First-principles data

wurtzite-structure ZnO containing 8.33 at.% sodium and 8.33 at.% gallium relative to total cations, fully relaxed, single Zn40Na4Ga4O48 SQS | DFT (LDA) (remark: not checked against measurements) | lattice constant a 3.212 Å | lattice constant c 5.166 Å
NiAl (110) surface, bare before adsorption, with 13.0 × 10¹⁴ N atoms/cm² adsorbed, surface unit cell of 0.92 nm² | r²SCAN+rVV10 (remark: a rebuilt layer, which a real surface needn't reach; from a provisional projection) | mean ICOHP of the intact back bonds to Al before the modification (surface Ni bonded to 1 N of the added atoms) -1.34 eV | mean ICOHP of the intact back bonds to Al after the modification (surface Ni bonded to 1 N of the added atoms) -1.26 eV
a shorted capacitor of polar (Pca21) Hf0.5Zr0.5O2 (001) between Ti-ended TiN(111) electrodes, 8 cation planes thick, ordered alloy, rock-salt TiN strained to fit the film, abrupt single-domain model, polarization counted from cubic fluorite, polarized from bottom to top, with one O vacancy between cation planes 7 and 8 from the bottom, on a site that is threefold in the bulk, one per 79 Å², neutral cell | spin-polarized r²SCAN+rVV10 on geometries relaxed without spin (remark: not checked against measurements; the film became distorted at an interface) | vacancy formation energy (relative to O2 at 0 K, uncorrected) 5.78 eV
c-indium oxide, N on the O site (NO), charge 0, 1 unpaired e⁻, defect conc. 1E20/cm³, temp. 300 K, BTE-RTA | r²SCAN + T-matrix and Boltzmann transport (remark: this method missed its lab check; leaves out scattering by the defect's spin or reorientation) | phonon frequency (below which 50% of the heat is carried) 1.5 THz | phonon mean free path (below which 50% of the heat is carried) 120 nm
Ce-substituted Pca2₁ HfO2, 12.5% of cation sites, ε_biax = +2%, (001) film, one Hf28Ce4O64 SQS, monodomain, axes: 1 long, 3 along P (P = 0 in fluorite) | r²SCAN+rVV10 (remark: not checked against measurements) | piezoelectric constant e33 -2.29 C/m² | piezoelectric constant e31 -2.95 C/m² | piezoelectric constant e32 -1.80 C/m² | piezoelectric constant e15 -0.52 C/m² | piezoelectric constant e24 0.43 C/m²
IGZO (InGaZnO4) (space group P2/m), Co on the Ga site (CoGa), ordered-cation model, N↑ − N↓ equivalent to 3 μB at q = +1 and 4 μB at q = 0 | DD-r²SCAN (remark: the spin is unsure; from an extrapolated curve; such values missed their lab check) | relaxation energy (charge +1, from the geometry of charge 0) 0.77 eV | Huang Rhys factor (charge +1, from the geometry of charge 0) 17
4-atom Au cluster on Ru(0001), with a full layer of H in fcc hollows, most stable structure located, not reacted with the substrate | RPBE (remark: the same calculation in r2SCAN+rVV10 missed its lab check) | energy per atom relative to the bulk metal 0.61 eV | binding energy per atom against free atoms (positive if bound) 1.84 eV
Ru at the Σ3 (112)[1-10] symmetric tilt grain boundary in fcc Rh, substituting on the most compressed Rh site, one solute atom per 0.71 nm² | DFT (r2SCAN) (remark: this method missed its lab check) | segregation energy from a substitutional site in bulk Rh (negative if bound) -0.02 eV
the aqueous cleavage of the Si-N bond of Si(OH)3-N(SiH3)2 (a cluster model of silicon nitride) by water (helped by H2PO4⁻), 3 further explicit waters, etchant at 1 mol/L, associative path | ωB97M-V/SMD//B3LYP-D4 (remark: this method missed its lab check; the change with temperature is unreliable; ωB97M-V's Si-N barriers are far below those from measured etch rates) | Gibbs energy barrier at 80 °C (largest rise from the reactants or any minimum reached first) 93.9 kJ/mol | log10 of the Eyring rate per bond in s⁻¹ (80 °C, 1 mol/L of etchant) -1.0 | Gibbs energy barrier at 160 °C (largest rise from the reactants or any minimum reached first) 110.8 kJ/mol | log10 of the Eyring rate per bond in s⁻¹ (160 °C, 1 mol/L of etchant) -0.4
Si0.5Ge0.5(100)(2×1) at 1 ML H coverage (one H on each dimer atom), reaction Ge-H* + HfCl4 → Ge-Cl* + HfHCl3, 1.22 nm² slab cell, gas phase at 10 Pa | transition-state theory on optB88-vdW//r²SCAN+rVV10 (remark: r2SCAN+rVV10 missed its lab check on sticking probabilities; one random arrangement of the alloy; with estimated vibrations) | log10 of the net rate per site in s⁻¹, ignoring competing reactions (150 °C) -9.0 | log10 of the net rate per site in s⁻¹, ignoring competing reactions (250 °C) -6.5 | log10 of the net rate per site in s⁻¹, ignoring competing reactions (350 °C) -5.0 | log10 of the net rate per site in s⁻¹, ignoring competing reactions (450 °C) -4.1
orthorhombic Pca2₁ ZrO2, (111) film, -2% biaxial strain, homogeneous switching with exchange of the polar and spacer layers | DFT (LDA) (remark: not checked against measurements) | switching barrier 31.7 meV per formula unit | spontaneous polarization (half the charge switched along c) 60.5 μC/cm²
gaseous SiCl2(OtBu), name: (tert-butoxo)dichlorosilicon | r²SCAN-D4//ωB97X-D3(BJ) (remark: not checked against measurements) | vertical ionization energy 8.29 eV | adiabatic ionization energy 7.04 eV | vertical electron affinity 1.09 eV | adiabatic electron affinity 2.20 eV | anion vertical detachment energy 3.14 eV
gas-phase dissociative electron attachment e⁻ + Hf(OMe)4(CO) → Hf(OMe)3(CO)⁻ + OCH3 | r²SCAN-D4//ωB97X-D3(BJ) (remark: not checked against measurements) | thermochemical threshold energy at 0 K 3.16 eV
formation of the BCl2(AsH3)⁺/Cl⁻ ion pair in electron collisions with free BCl3(AsH3) molecules | ωB97M-V//ωB97X-D3(BJ) (remark: not checked against measurements) | thermochemical threshold energy at 0 K 7.00 eV
clean wurtzite ZnO(10-10), surface Zn atom (bonded to 3 O, and to N of the adsorbate; 0.2 Å above the adsorbate-free surface's top heavy atom) beside the adsorbed product of the step SiMe3(NMe2) → SiMe3* + NMe2*, θ = 0.75 nm⁻² | HSE06 ΔSCF on r²SCAN+rVV10 geometries (remark: its lab check passed, but had no case like this; the product may have lower forms) | core-level Zn 2p3/2 binding-energy shift (relative to the substrate's own line) 0.83 eV
amorphous In-Ga-Zn-O (In:Ga:Zn = 2:2:1), O atom (bonded to 3 In and 1 Zn; 3.17 Å from the defect) at interstitial H (charge -1; as a hydroxyl; nearest metals Zn at 2.5 Å, In at 2.7 Å, In at 2.8 Å, Ga at 2.9 Å and Zn at 2.9 Å) | HSE06 on r²SCAN geometries (remark: such values missed their lab check; a learned potential made the glass; it may ionize in a larger cell; metals trap two of the electrons, and in HSE06 such forms are almost never as stable as charge +1; includes a lasting rearrangement of the glass) | quadrupole coupling C_Q of ¹⁷O 2.73 MHz